First-principles data

Formula; Symmetry; System; Method; Remark; Highest-frequency Γ mode without LO–TO splitting [cm⁻¹]
GeS2; I-42d; +2.4% uniaxial strain along [110], other dimensions held; MACE-MPA-0 (machine-learned potential); without LO-TO splitting; 350
SnMgSe₂; P6₃mc, no. 186; +1.6% uniaxial strain along [1-100], other dimensions held; rVV10; without LO-TO splitting; 286
TiV₃C₄; Pmm2, no. 25; -; DFT (r2SCAN); without LO-TO splitting; 714
Lu₂MnCo₂; Immm, no. 71; -; hybrid DFT (HSE06); "doubtful: it relaxed to a cell whose proportions differ from the given one's by over 8%; without LO-TO splitting"; 257
AgAlTe₂O₈; C2/m, no. 12; -; DFT (PBEsol); without LO-TO splitting; 821
GaAl₅P₅As; Cm, no. 8; at 1 GPa; DFT (r2SCAN); without LO-TO splitting; 454
MoCo₂; Cmcm, no. 63; -; DFT (r2SCAN); without LO-TO splitting; 291
Al₄PAsSb₂; R3m, no. 160; -; PET-OMat-S+D3(BJ) (machine-learned potential); without LO-TO splitting; 425
Ti₄AuIn₃; P4/mmm, no. 123; -; SevenNet-l3i5 (machine-learned potential); without LO-TO splitting; 221
CdY₂Ag; P4/mmm, no. 123; +2.4% biaxial strain in the (001) plane; HISS; without LO-TO splitting; 150
Ag₅In; R32, no. 155; -; DFT (PBEsol); without LO-TO splitting; 168
Ta₅Cr; C2/m, no. 12; -2% uniaxial strain along [001]; DFT (r2SCAN); without LO-TO splitting; 244
NbTi3Sb2P2; P3m1; -; PET-OMat-S (machine-learned potential); without LO-TO splitting; 407
Hf₂Zr₂CN₃; Pmmm, no. 47; -; DFT (PBEsol); without LO-TO splitting; 606
AlP; P4₂/mnm, no. 136; -; DFT (r2SCAN); without LO-TO splitting; 468
LiHSe; Cc, no. 9; +1.6% uniaxial strain along [001]; DFT (PBEsol); without LO-TO splitting; 2222